DFT results

DFT (PBEsol) run on TiPt2Zn2 (C2/m), (001) surface, 13.3 Å film finished: DOS near EF (about ±0.2 eV) = 0.402 states/eV per atom
r2SCAN meta-GGA run on Au8Ag3Ga2(110) slab (Cmmm), film 7.0 angstroms in thickness (remark: doubtful) finished: DOS near EF (about ±0.2 eV) = 0.248 states/eV per atom
HSE06 hybrid DFT run on Ag7Zn2Ga2(010) slab (Imm2), film 17.6 angstroms in thickness finished: DOS near EF (about ±0.2 eV) = 0.243 states/eV per atom
PBEsol+SOC run on Gd2Pd2In (P4/mbm), (100) surface, 3.8 Å film (remark: doubtful) finished: DOS near EF (about ±0.2 eV) = 2.005 states/eV per atom